Calculated properties

Ga2AlAsBi2 (No. 156) / PET-MAD-S 1.6 (machine-learned potential) / GH 27.46 GPa / Hill Young's modulus EH 69.19 GPa / stiffness matrix element C11 86.50 GPa / stiffness matrix element C12 29.42 GPa / stiffness matrix element C13 25.55 GPa / stiffness matrix element C33 98.22 GPa
RbKTl2Cl4 (No. 10) / PET-MAD-S 1.6 (machine-learned potential) / GH 7.92 GPa / Hill Young's modulus EH 20.80 GPa / Voigt-Reuss-Hill Poisson ratio ν_VRH 0.313 / aggregate compressional wave velocity VP 2.640 km s⁻¹ / transverse sound velocity vt of the polycrystalline aggregate 1.377 km s⁻¹ / elastic Debye temperature θD 142.2 K
YAlO2S (No. 99) / MACE-MPA-0 (machine-learned potential) / GH 71.01 GPa / Hill Young's modulus EH 179.1 GPa / stiffness matrix element C11 249.7 GPa / stiffness matrix element C12 102.5 GPa / stiffness matrix element C13 62.89 GPa / stiffness matrix element C33 190.2 GPa
La2Al2Se3S (No. 6) / GGA-PBEsol / GH 40.72 GPa / Hill Young's modulus EH 101.1 GPa / highest zone-center phonon frequency of the computed cell 342.5 cm^-1 / Voigt-Reuss-Hill Poisson ratio ν_VRH 0.241 / aggregate compressional wave velocity VP 4.665 km s⁻¹ / transverse sound velocity vt of the polycrystalline aggregate 2.726 km s⁻¹
K2Li4BiAs (No. 25) / Hartree-Fock / GH 10.51 GPa / Hill Young's modulus EH 26.11 GPa / highest zone-center phonon frequency of the computed cell 428.1 cm^-1 / excess enthalpy over a mechanical mixture of Pmmn KLi2Bi and Pmmn KLi2As 12.79 meV/atom / Voigt-Reuss-Hill Poisson ratio ν_VRH 0.242 / aggregate compressional wave velocity VP 3.306 km s⁻¹
InScO3 (R3c) / GGA-PBEsol / GH 70.41 GPa / Hill Young's modulus EH 186.3 GPa / stiffness matrix element C11 294.0 GPa / stiffness matrix element C12 153.8 GPa / stiffness matrix element C13 119.0 GPa
GaAl3Sb2As2 (Pmm2) / vdW-DF2 / GH 30.14 GPa / Hill Young's modulus EH 73.66 GPa / highest zone-center phonon frequency of the computed cell 319.2 cm^-1 / excess enthalpy over a mechanical mixture of Pmm2 GaAl3As4 and Pmm2 GaAl3Sb4 33.20 meV/atom / Voigt-Reuss-Hill Poisson ratio ν_VRH 0.222 / empirically estimated Vickers hardness 4.552 GPa
chalcopyrite CuBSe2 (No. 122) / PET-OMAD-S (machine-learned potential) / GH 49.50 GPa / Hill Young's modulus EH 126.7 GPa / stiffness matrix element C11 146.3 GPa / stiffness matrix element C12 74.32 GPa / stiffness matrix element C13 73.27 GPa / stiffness matrix element C33 130.8 GPa
RbTlO2 (No. 160) / GGA-PBEsol / GH 26.81 GPa / Hill Young's modulus EH 72.13 GPa / stiffness matrix element C11 129.0 GPa / stiffness matrix element C12 70.15 GPa / stiffness matrix element C13 36.99 GPa
CdHg2ZnTe4 (R3m) / PET-OMat-S (machine-learned potential) / GH 15.19 GPa / Hill Young's modulus EH 39.80 GPa / stiffness matrix element C11 58.51 GPa / stiffness matrix element C12 24.01 GPa / stiffness matrix element C13 21.42 GPa / stiffness matrix element C33 64.53 GPa
Be2CdHgSe4 (No. 82) / MACE-MPA-0+D3(BJ) (machine-learned potential) / GH 26.18 GPa / Hill Young's modulus EH 69.17 GPa / stiffness matrix element C11 95.99 GPa / stiffness matrix element C12 55.51 GPa / stiffness matrix element C13 53.15 GPa / stiffness matrix element C33 72.02 GPa
Ti6MoWGe4 (No. 12) / PET-OMat-S (machine-learned potential) / GH 49.84 GPa / Hill Young's modulus EH 134.0 GPa / Voigt-Reuss-Hill Poisson ratio ν_VRH 0.344 / aggregate compressional wave velocity VP 5.271 km s⁻¹ / transverse sound velocity vt of the polycrystalline aggregate 2.571 km s⁻¹ / elastic Debye temperature θD 343.1 K
Ta4CP (No. 12) / SevenNet-0 (machine-learned potential) (remark: doubtful: it relaxed to a cell whose proportions differ from the given one's by over 8%) / GH 46.70 GPa / Hill Young's modulus EH 126.8 GPa / Voigt-Reuss-Hill Poisson ratio ν_VRH 0.357 / aggregate compressional wave velocity VP 4.022 km s⁻¹ / transverse sound velocity vt of the polycrystalline aggregate 1.896 km s⁻¹ / elastic Debye temperature θD 250.3 K
MgLaZnIn2 (No. 119) / PET-MAD-S 1.6 (machine-learned potential) / GH 27.81 GPa / Hill Young's modulus EH 72.52 GPa / stiffness matrix element C11 82.82 GPa / stiffness matrix element C12 55.43 GPa / stiffness matrix element C13 42.65 GPa / stiffness matrix element C33 108.1 GPa
CsMg4As3 (P4/mmm) / MACE-MPA-0 (machine-learned potential) / GH 14.97 GPa / Hill Young's modulus EH 36.99 GPa / stiffness matrix element C11 63.58 GPa / stiffness matrix element C12 16.29 GPa / stiffness matrix element C13 6.77 GPa / stiffness matrix element C33 34.95 GPa
Zr3PbO8 (I-42m) / GGA-PBEsol / GH 48.28 GPa / Hill Young's modulus EH 132.9 GPa / stiffness matrix element C11 405.4 GPa / stiffness matrix element C12 129.2 GPa / stiffness matrix element C13 82.04 GPa / stiffness matrix element C33 269.0 GPa
V4AuC2S (No. 187) / MACE-MPA-0 (machine-learned potential) / GH 73.20 GPa / Hill Young's modulus EH 193.5 GPa / stiffness matrix element C11 286.8 GPa / stiffness matrix element C12 109.5 GPa / stiffness matrix element C13 137.8 GPa / stiffness matrix element C33 287.7 GPa
monoclinic RuP4 / PET-OMAD-S (machine-learned potential) / GH 96.74 GPa / Hill Young's modulus EH 238.6 GPa / Voigt-Reuss-Hill Poisson ratio ν_VRH 0.233 / aggregate compressional wave velocity VP 7.516 km s⁻¹ / transverse sound velocity vt of the polycrystalline aggregate 4.433 km s⁻¹ / elastic Debye temperature θD 590.6 K
HfZrNi4Cu6 (No. 71) / PET-OMat-S (machine-learned potential) / GH 62.58 GPa / Hill Young's modulus EH 165.0 GPa / highest zone-center phonon frequency of the computed cell 357.7 cm^-1 / excess enthalpy over a mechanical mixture of P6/mmm ZrNi2Cu3 and P6/mmm HfNi2Cu3 0.199 meV/atom / Voigt-Reuss-Hill Poisson ratio ν_VRH 0.318 / aggregate compressional wave velocity VP 5.052 km s⁻¹
TiSiO4 (No. 141) / GGA-PBEsol / GH 106.8 GPa / Hill Young's modulus EH 278.6 GPa / stiffness matrix element C11 406.1 GPa / stiffness matrix element C12 101.2 GPa / stiffness matrix element C13 178.1 GPa / stiffness matrix element C33 426.9 GPa
Mg3ZnSn2O8 (No. 166) / GGA-PBEsol / GH 61.44 GPa / Hill Young's modulus EH 162.7 GPa / stiffness matrix element C11 256.9 GPa / stiffness matrix element C12 111.5 GPa / stiffness matrix element C13 94.13 GPa
K2NaAs (F-43m) / PET-OMat-S (machine-learned potential) / GH 4.06 GPa / Hill Young's modulus EH 11.27 GPa / stiffness matrix element C11 23.38 GPa / stiffness matrix element C12 12.97 GPa / stiffness matrix element C44 3.44 GPa / Voigt-Reuss-Hill Poisson ratio ν_VRH 0.386
Hf3ZrCN3 (No. 71) / PET-MAD-S 1.6 (machine-learned potential) / GH 150.7 GPa / Hill Young's modulus EH 370.9 GPa / Voigt-Reuss-Hill Poisson ratio ν_VRH 0.231 / aggregate compressional wave velocity VP 6.048 km s⁻¹ / transverse sound velocity vt of the polycrystalline aggregate 3.577 km s⁻¹ / elastic Debye temperature θD 515.3 K
Al4BP5 (No. 160) / GFN1-xTB (tight binding) / GH 38.10 GPa / Hill Young's modulus EH 98.85 GPa / stiffness matrix element C11 131.7 GPa / stiffness matrix element C12 61.26 GPa / stiffness matrix element C13 45.10 GPa / stiffness matrix element C33 165.1 GPa
ZrHf2Mo (P4/mmm) / PET-OMat-S (machine-learned potential) / GH 15.49 GPa / Hill Young's modulus EH 44.16 GPa / stiffness matrix element C11 168.4 GPa / stiffness matrix element C12 78.20 GPa / stiffness matrix element C13 73.89 GPa / stiffness matrix element C33 120.1 GPa
Ti4GaIn (No. 187) / HSE06 / GH 69.81 GPa / Hill Young's modulus EH 176.6 GPa / stiffness matrix element C11 227.5 GPa / stiffness matrix element C12 117.9 GPa / stiffness matrix element C13 43.16 GPa / stiffness matrix element C33 263.7 GPa
WAs2 (No. 194) / MACE-MPA-0 (machine-learned potential) (remark: doubtful: it relaxed to a cell whose proportions differ from the given one's by over 8%) / GH 34.00 GPa / Hill Young's modulus EH 93.10 GPa / stiffness matrix element C11 173.5 GPa / stiffness matrix element C12 43.15 GPa / stiffness matrix element C13 106.1 GPa / stiffness matrix element C33 300.9 GPa
Be2Ge2P3As (C2) / PET-OMat-S (machine-learned potential) / GH 57.72 GPa / Hill Young's modulus EH 138.9 GPa / Voigt-Reuss-Hill Poisson ratio ν_VRH 0.203 / aggregate compressional wave velocity VP 6.428 km s⁻¹ / transverse sound velocity vt of the polycrystalline aggregate 3.923 km s⁻¹ / elastic Debye temperature θD 489.2 K
Cs2ThAu2Te4 (No. 12) / r²SCAN / GH 8.45 GPa / Hill Young's modulus EH 22.10 GPa / Voigt-Reuss-Hill Poisson ratio ν_VRH 0.307 / aggregate compressional wave velocity VP 2.146 km s⁻¹ / transverse sound velocity vt of the polycrystalline aggregate 1.131 km s⁻¹
Ag2InAlTe4 (No. 82) / PET-OMat-S+D3(BJ) (machine-learned potential) / GH 13.43 GPa / Hill Young's modulus EH 36.63 GPa / stiffness matrix element C11 56.70 GPa / stiffness matrix element C12 40.01 GPa / stiffness matrix element C13 39.53 GPa / stiffness matrix element C33 52.75 GPa
PCl3 (No. 173) / PET-MAD-S 1.6+D3(BJ) (machine-learned potential) / GH 3.47 GPa / Hill Young's modulus EH 8.89 GPa / stiffness matrix element C11 10.57 GPa / stiffness matrix element C12 4.17 GPa / stiffness matrix element C13 5.67 GPa / stiffness matrix element C33 8.99 GPa
CuGeSiP3 (No. 8) / PET-OMAD-S (machine-learned potential) / GH 44.53 GPa / Hill Young's modulus EH 115.4 GPa / Voigt-Reuss-Hill Poisson ratio ν_VRH 0.296 / aggregate compressional wave velocity VP 6.288 km s⁻¹ / transverse sound velocity vt of the polycrystalline aggregate 3.384 km s⁻¹ / elastic Debye temperature θD 426.8 K